DFT results

[r2SCAN meta-GGA] rhombohedral Cr2NbC2 (R-3m, No. 166): ρ = 6.51 g/cm³, cohesive energy per atom = 5.95 eV per atom, total DOS at the Fermi energy = 0.416 per eV per atom
[r2SCAN+rVV10] monoclinic NbSnBaN3 (P21/c, No. 14): ρ = 6.34 g/cm³, ΔE vs. competing phases = 5 meV/atom, cohesive energy per atom = 5.40 eV per atom
[r2SCAN meta-GGA] hexagonal Al2B5 (P6/m, No. 175): ρ = 3.00 g/cm³, ΔE vs. competing phases = 105 meV/atom, cohesive energy per atom = 5.40 eV per atom, total DOS at the Fermi energy = 0.12 per eV per atom
[r2SCAN+U] orthorhombic MnCuAsO4 (Cmcm, No. 63): ρ = 5.21 g/cm³, ΔE vs. competing phases = 19 meV/atom